First-principles data

Within r²SCAN, ScMn9Si6 [Amm2] is found to have a magnetic moment of 1.50 μ_B/atom.
Within r²SCAN, eta-Mn3N2 [I4/mmm] is found to have a density of 6.05 g/cm3, an E_hull (compound itself excluded from the hull) of -71 meV atom⁻¹, an E_coh of 4.44 eV/atom and a N(E_F) of 0.28 per eV per atom.
chalcopyrite AgGaSe2 [I-42d] was studied in PBE, where its magnetic moment equals 0.00 μ_B/atom.
BaPdGe3 [I4mm] was studied in r²SCAN, where its magnetic moment equals 0.00 μ_B/atom.